Simulation summary

According to r2SCAN+rVV10, the reaction HfCl4 → HfCl3* + Cl* at a full inhibitor layer of (dimethylamino)trimethylsilane (bound by SiMe3(NMe2) + H* → SiC3H9* + C2H7N; 2.5 per nm²) on OH-terminated amorphous HfO$_2$ (6.7 OH nm⁻²) (surface cell area 1.19 nm²) (remark: not checked against measurements; a higher saddle may lie on the way; from a constrained structure, not a true saddle; one patch of a glass that a learned potential made) has an apparent barrier (transition state vs. separated reactants) of -1.05 eV, an E$_a$ from the adsorbed state of 0.22 eV and a shift of the transition-state energy by the inhibitor, inhibited less uninhibited surface, each at its best site of 1.22 eV.

According to rev-vdW-DF2//r2SCAN+rVV10, the reaction [C2H3O2]* + Mo(cht)(CO)3 → [C2H3O2]Mo(cht)(CO)2* + CO (Mo(cht)(CO)3 = tricarbonyl(cycloheptatriene)molybdenum) at a full inhibitor layer of acetic acid (bound by AcOH → C2H3O2* + ½ H2; 7.4 per nm²) on clean W(110) (surface cell area 1.48 nm²) (remark: not checked against measurements; an unconfirmed saddle) has an apparent barrier (transition state vs. separated reactants) of 1.38 eV and an E$_a$ from the adsorbed state of 1.95 eV.

According to HSE06-D3(BJ)//r2SCAN+rVV10, the reaction [C5H9O2]* + HfCp(NMe2)3 → NMe2* + [C5H9O2]Hf(C5H5)(NMe2)2 (HfCp(NMe2)3 = (cyclopentadienyl)tris(dimethylamido)hafnium) at a full inhibitor layer of pivalic acid (bound by tBuCOOH + OH* → C5H9O2* + H2O; 2.8 per nm²), less one molecule per cell, on OH-terminated amorphous SiO$_2$ (4.1 OH nm⁻²) (surface cell area 1.45 nm²) (remark: not checked against measurements; from a constrained structure, not a true saddle; one patch of a glass that a learned potential made; the slab has a lower form) has an apparent barrier (transition state vs. separated reactants) of 0.86 eV and an E$_a$ from the adsorbed state of 1.93 eV.

At the r2SCAN+rVV10 level, the reaction [C6H15O3Si]* + HfI4 → I* + [C6H15O3Si]HfI3* at a full inhibitor layer of trimethoxy(propyl)silane (bound by Si(nPr)(OMe)3 → SiC6H15O3* + ½ H2; 1.9 per nm²) on bare Ru(0001) (1.57 nm² cell) (remark: not checked against measurements; the top may be a constrained point on the way into the layer) shows an apparent barrier (transition state vs. separated reactants) of -0.61 eV.

At the optB88-vdW//r2SCAN+rVV10 level, the reaction N-H* + MoOF4 → N-MoOF3* + HF at a full inhibitor layer of acetic acid (bound by AcOH + NH2* → C2H3O2* + NH3; 4.3 per nm²), less one molecule per cell, on amorphous Si$_3$N$_4$ surface with 4.3 NH$_2$ nm⁻² and 4.3 NH nm⁻² (surface cell area 1.16 nm²) (remark: not checked against measurements; its edge-sharing tetrahedra may be unusually reactive; one patch of a glass that a learned potential made; the slab has a lower form) shows an apparent barrier (transition state vs. separated reactants) of -0.10 eV, an E$_a$ from the adsorbed state of 1.15 eV, a shift of the transition-state energy by the inhibitor, inhibited less uninhibited surface, each at its best site of 0.64 eV, a ΔE, separated reactants → adsorbed products of -0.83 eV and a ΔE$_r$ for non-interacting reactants going to non-interacting products of -0.25 eV.

According to HSE06-D3(BJ)//r2SCAN+rVV10, the reaction O-H* + MoCl5 → O-MoCl4* + HCl at a full inhibitor layer of 1,2,4-triazole (bound by triazole + OH* → C2H2N3* + H2O; 2.7 per nm²), less one molecule per cell, on OH-terminated amorphous Al$_2$O$_3$ (7.2 OH nm⁻²) (surface cell area 1.11 nm²) (remark: not checked against measurements; one patch of a glass that a learned potential made; the slab has a lower form) has an apparent barrier (transition state vs. separated reactants) of -1.34 eV, an E$_a$ from the adsorbed state of 0.55 eV, a shift of the transition-state energy by the inhibitor, inhibited less uninhibited surface, each at its best site of 0.10 eV, a ΔE, separated reactants → adsorbed products of -2.43 eV and a ΔE$_r$ for non-interacting reactants going to non-interacting products of -1.91 eV.

At the rev-vdW-DF2//r2SCAN+rVV10 level, the reaction Ru(EtCp)2 → Ru(EtCp)* + EtCp* (Ru(EtCp)2 = bis(ethylcyclopentadienyl)ruthenium) at a full inhibitor layer of 3-hexyne (bound by hexyne → C6H9* + ½ H2; 3.3 per nm²), less one molecule per cell, on clean Mo(110) (surface cell area 1.54 nm²) (remark: not checked against measurements; from a constrained structure, not a true saddle; the inhibitors move aside, over an unknown barrier) shows an apparent barrier (transition state vs. separated reactants) of 1.26 eV, an E$_a$ from the adsorbed state of 1.87 eV and a shift of the transition-state energy by the inhibitor, inhibited less uninhibited surface, each at its best site of 3.42 eV.

According to r2SCAN+rVV10, the reaction Al-O + HF → Al-F + H-O of one molecule with one Al-O bond in Al$_2$SiO$_5$ in the amorphous state (attack at the Al of one AlO4 unit, 1.75 Å bond taken as typical, leaving O shared by 3 Al at 93° and 146° to this bond) (remark: barely checked against measurements; a learned potential made the glass; other bonds change too; probably about 0.2 eV too low, to judge by coupled cluster on molecules; the search is unsure in glasses with a metal; a higher saddle may lie on the way) has an E$_{TS}$ (vs. free gas + empty glass) of 0.70 eV and a reaction barrier measured from the molecule's most stable state beside the bond of 1.37 eV.

According to optB88-vdW//r2SCAN+rVV10, the reaction Hf(NMe2)4 → C8H23HfN4* + H* (by C-H scission, on the surface's metal atoms; Hf(NMe2)4 = tetrakis(dimethylamido)hafnium) at a full inhibitor layer of aniline (bound by aniline → C6H6N* + ½ H2; 4.5 per nm²) on bare (100) face of TiN (surface cell area 1.78 nm²) (remark: not checked against measurements; from a constrained structure, not a true saddle) has an apparent barrier (transition state vs. separated reactants) of 2.59 eV and a shift of the transition-state energy by the inhibitor, inhibited less uninhibited surface, each at its best site of 4.36 eV.

At the rev-vdW-DF2 on r2SCAN+rVV10 geometries level, the reaction Si-O + H2O → Si-OH + H-O of one molecule with one Si-O bond in p-OSG (SiCOH) with 2 CH3 per 3 Si (cell composition Si$_{27}$C$_{18}$O$_{45}$H$_{54}$) (single site chosen for low product energy, bond length: 1.63 Å, attacked Si coordination: 3 O + 1 C, leaving O coordination: 2 Si, bond angle at that O: 160°) (remark: barely checked against measurements; the glass is a bond-switching model; probably about 0.2 eV too low, to judge by coupled cluster on molecules) shows an E$_{TS}$ (vs. free gas + empty glass) of 1.33 eV and a reaction barrier measured from the molecule's most stable state beside the bond of 1.55 eV.